{"compound": "monoclinic O9 Se3 Te1", "space_group": "Cc, monoclinic", "system": "valence-band holes", "method": "HSE06 + SOC", "remark": "The holes are so heavy that they may hop rather than move in bands, which the calculation assumes", "maximum S²σ/τ at 300 K [×10¹⁰ W/(m K² s)]": 4.6, "maximum S²σ/τ at 600 K [×10¹⁰ W/(m K² s)]": 3.3, "maximum S²σ/τ at 900 K [×10¹⁰ W/(m K² s)]": 3.0}
{"compound": "β-Sr2GeN2", "system": "valence-band holes", "method": "HSE06 + SOC", "maximum S²σ/τ at 300 K [×10¹⁰ W/(m K² s)]": 3.4, "maximum S²σ/τ at 600 K [×10¹⁰ W/(m K² s)]": 8.1, "maximum S²σ/τ at 900 K [×10¹⁰ W/(m K² s)]": 15}
{"compound": "triclinic O7 Ta1 Y3", "space_group": "P-1, triclinic", "system": "valence-band holes", "method": "HSE06 + SOC", "maximum S²σ/τ at 300 K [×10¹⁰ W/(m K² s)]": 9.3, "maximum S²σ/τ at 600 K [×10¹⁰ W/(m K² s)]": 13, "maximum S²σ/τ at 900 K [×10¹⁰ W/(m K² s)]": 15}
{"compound": "monoclinic C6H10CdCl4N2", "space_group": "P21/c, monoclinic", "system": "valence-band holes", "method": "HSE06 + SOC", "maximum power factor divided by relaxation time at 300 K with a Seebeck coefficient magnitude of at least 100 μV/K [×10¹⁰ W/(m K² s)]": 6.2}